First-principles data

| formula | symmetry | case | experiment | method | result |
|---|---|---|---|---|---|
| Na2CS3 | C2/c | - | - | r2SCAN meta-GGA | formation energy -0.52 eV per atom |
| Na2Mn2OSe2 | I4/mmm | transition: Néel | - | r2SCAN+rVV10 fit to orders | Curie-Weiss temperature by the fit to orders -798 K; magnon bandwidth by the fit to orders 43 meV; magnon speed by the fit to orders 11.3 km/s |
| Ba3Fe2O7 | Pm | - | - | r2SCAN+U | volume 14.6 Å³ per atom |
| PbSO4 | Cmcm | - | - | HSE06 hybrid DFT | calculated least direct gap 5.94 eV |
| Li4MgSn2S7 | Cc | - | - | r2SCAN meta-GGA | net magnetic moment 0.00 μB per atom |
| rock salt NaF | Fm-3m | - | band gap = 11.5 eV, density = 2.79 g/cm³ (villiaumite, cubic) | HSE06 hybrid DFT | calculated least direct gap 8.47 eV; density 2.80 g/cm³ |
| CrSnF4 | I4/mcm | start: HSE06 | - | spin-polarised G₀W₀@HSE06 | margin from the conduction edge up to the lowest empty d level by G0W0 from HSE06 1.55 eV |
| HgCrF6 | R-3 | - | - | DFT (PBE) | formation energy -2.07 eV per atom |